First-principles data

PET-OMAD-S (machine-learned potential) run on ZrNiCu intermetallic (P-62m, No. 189), -1.5% strain applied along the [1-100] axis finished: volume = 14.4 Å³/atom
GFN1-xTB (tight binding) run on Ga2PAs (Ima2, No. 46) finished: volume = 23.2 Å³/atom
rigid-ion Morse (force field) run on SnGeO4 (Pmn21, No. 31), (010)-plane biaxial strain: -2% finished: energy relative to the unstrained cell = 10.68 meV/atom, mean in-plane stress, positive in tension = -8.193 GPa
HSE06@PBE run on Sn2GeSiO8 (P2/m), +1.5% biaxial strain in the (001) plane finished: calculated band gap = 3.12 eV
r²SCAN run on CuSn3O4 (P4mm), at 3 GPa finished: density of states within about 0.2 eV of the Fermi level = 0.197 states/eV per atom
LDA run on InAl2BP4 (R3m, No. 160) finished: density = 3.323 g/cm³, mean distance to the nearest neighbour = 2.225 Å, lattice constant a = 3.751 Å, lattice constant c = 37.34 Å, mean distance from the P site to its first shell of neighbours = 2.289 Å
r2SCAN+D3(BJ) run on H2SO3 (P1, No. 1) finished: mean electron mass = 1.45 m_e
GGA-PBE run on Pb2TiSnO6 (Pmm2), -0.75% biaxial strain in the (100) plane finished: volume = 13.7 Å³/atom
GGA-PBE run on Cd3Hg3Be5ZnS12 (P31m, No. 157), (0001)-plane biaxial strain: -1.5% finished: calculated band gap = 0.71 eV
r²SCAN run on Cs4CaPb3Br12 (Im-3m) finished: volume = 40.8 Å³/atom
PET-OMat-S (machine-learned potential) run on Ga6N3P2As (P3m1, No. 156) finished: volume = 16.5 Å³/atom
GLLB-SC run on SnSiO4 (P-421m), on the lattice of SnGeO4 finished: hole mass (harmonic mean over directions) = 2.643 m_e